| compound | symmetry | system | functional | remark | result |
|---|---|---|---|---|---|
| α-cristobalite SiO2(101) at a hydroxyl coverage of 4.9 nm⁻² (one OH per silanol Si) | - | reaction Ga-O-H* + Zr(NMe2)4 → Ga-O-Zr(NMe2)3* + HNMe2 (next cycle's ligand exchange; following O-H* + GaMe3 → O-GaMe2* + CH4 and then O-GaMe2* + H2O → O-GaMe(OH)* + CH4 and then O-GaMe(OH)* + H2O → O-Ga(OH)2* + CH4; the grafted Ga is bonded to one O and one OH of the surface), 1.63 nm² cell | r2SCAN+rVV10 | not checked against measurements; other bonds change too; the starting surface has a lower form | reaction energy with reactants and products at infinite separation -1.36 eV; energy change on going from infinitely separated reactants to surface-bound products, before any desorb -3.17 eV; energy of desorption of the volatile reaction product 1.81 eV |
| GaSb (F-43m) with Se on 6.25% of the Sb sites (1.1×10²¹ cm⁻³) | - | periodic array of neutral dopants, at the undoped r2SCAN+rVV10 lattice, no spin-orbit coupling | TASK on r2SCAN geometries | not checked against measurements | doping-induced shift of the lowest level of the split conduction band edge -0.391 eV; fraction of conduction-band-edge spectral weight in the lowest of the split levels 86 %; ΔE of the second-lowest split CBM level (doped minus undoped) 0.951 eV; spectral weight of the second-lowest CBM-derived level 10 % |
| amorphous Ga-Zn oxide (Ga:Zn = 1:2) | - | O atom (bonded to 1 Ga and 3 Zn; 3.89 Å from the defect) at interstitial H (charge +1; as a hydroxyl; nearest metals Zn at 2.5 Å, Zn at 2.5 Å, Zn at 2.5 Å, Zn at 2.8 Å and Zn at 2.8 Å) | DFT-r2SCAN | not checked against measurements; a learned potential made the glass; without the cell's charged background, about 0.2 eV higher per unit of positive charge; with the core hole its sign may differ | O 1s binding energy shift in the initial-state approximation, relative to the O mean in the pristine film 0.20 eV; initial-state O 1s core-level shift (CLS) from the same atom's binding energy in the pristine structure 0.01 eV |
| a-SiC:H with 42 at.% H (modeled as Si40C44H60) | - | reaction Si-C + H2S → Si-SH + H-C of one molecule with one Si-C bond, at one 1.9 Å bond picked as typical, with the attacked Si bonded to 4 C, and the leaving C to 2 H and 2 Si at angles of 106°, 108° and 109° to the bond | PBE0-D3(BJ) on r2SCAN+rVV10 geometries | the glass is a bond-switching model; the highest of 2 saddles | theoretical band gap Eg at Γ for the transition structure 3.12 eV |
| silicon (100)-(2×1) with a single iodine on each dimer atom | - | etch step (*Si)2(*SiI)SiI + F(g) → (*Si)2SiIF + *SiI• (F• breaking the Si-Si dimer bond), 1.18 nm² cell | rev-vdW-DF2//r2SCAN+rVV10 | not checked against measurements; includes the strain of a crowded layer | product energy with respect to the separated reactants -3.38 eV |
| adsorbed ruthenium cluster of 6 atoms on clean monoclinic WO3(001) | - | lowest form found, unreacted with the surface | r2SCAN+rVV10 | this method missed its lab check | cluster binding energy per atom vs. separated adatoms on the surface (positive = bound) 1.00 eV; energy per metal atom referenced to the bulk phase of the metal 2.07 eV; binding energy per atom relative to free atoms (positive = bound) 4.60 eV; energy to split into supported clusters of 4 and 2 atoms 2.26 eV; energy to split into supported clusters of 3 and 3 atoms 3.43 eV |
| 4H-carborundum | P6_3mc, hexagonal | Mg_Si–V_C, 4H polytype, charge 0, Cs symmetry, local vibrational mode: the 2nd highest of 3, mostly of atoms other than the defect's Mg, in a phonon gap | DFT-r2SCAN | its lab check passed, but had no case like this | ω_harm 698 cm⁻¹; ω_harm (²⁶Mg substituted for ²⁴Mg at the defect Mg) 696 cm⁻¹ |
| interstitial H near the interface of amorphous Al2O3 on β-Ga2O3(-201) | - | 4.3 Å into the β-Ga2O3 from interface 1, bonded to 1 O at charge +1, bonded to 2 Ga at charge -1 | DFT-HSE06 | one site in one model | net spin magnetic moment in charge state +1 0.00 Bohr magnetons; minimum bond length at the H atom (H–O bond), charge state +1 0.967 Å; IAO partial charge on H (charge state +1) 0.38 e |
| In-Zn-O in the amorphous phase (In:Zn at. ratio 2:1) | - | In atom (bonded to 6 O; 3.32 Å from the defect) at interstitial H (charge -1; as H on metal; nearest metals Zn at 1.6 Å, Zn at 1.8 Å, Zn at 2.9 Å, In at 2.9 Å and In at 3.1 Å) | HSE06 on r2SCAN geometries | such values missed their lab check, which had only other elements; a learned potential made the glass; usually not the lowest form at this charge | C_Q(¹¹⁵In) -197 MHz |
| α-Al2O3 | R-3c | Y on Al's site next to Zn on Al's site, charge +2, spin 3/2, about C1 symmetry, nucleus: O with 2 Al at 1.89 to 1.90 Å, 1 Zn at 2.05 Å and 1 Y at 2.12 Å, 2.61 Å from the atom with the most spin | DFT-HSE06 | the ground state is unsure | ¹⁷O isotropic hyperfine coupling constant -18.3 MHz; axial component of the ¹⁷O hyperfine tensor, (A∥ − A_iso)/2 -11.0 MHz; net spin within the atom's Voronoi cell 0.218 electrons; s-orbital spin population in the atom's PAW sphere 0.008 electrons; integrated p spin density inside the atomic PAW sphere 0.191 electrons |
| wz-GaN:Be,Ge with 12.5% Be and 12.5% Ge as percentages of all cation sites | - | stress-free, one quasi-random Ga36Be6Ge6N48 cell, single domain | r2SCAN+rVV10 | not checked against measurements | piezoelectric modulus e33 0.63 C m⁻²; piezoelectric modulus e31 -0.37 C m⁻²; piezoelectric modulus e15 -0.25 C m⁻²; substrate-clamped piezoelectric coefficient (e31,f) -0.52 C m⁻² |
| SiH2I2* → SiHI2* + H* on I-precovered, Si-terminated tetragonal MoSi2(112) (5.6 I/nm²) | - | 1.24 nm² cell | harmonic transition-state theory on r2SCAN+rVV10//rev-vdW-DF2 | the same calculation in rev-vdW-DF2 missed its lab check on clean surfaces' barriers; the surface itself rearranges; the layer rearranges into a higher form than its reference, and a lower one may exist; the barrier may be far too high, as the path may not begin at the reactant's lowest pose; the search may have missed a lower arrangement of the layer | common logarithm of the rate constant of the back reaction in s⁻¹ per site, at 300 °C and unit coverages 1.7 |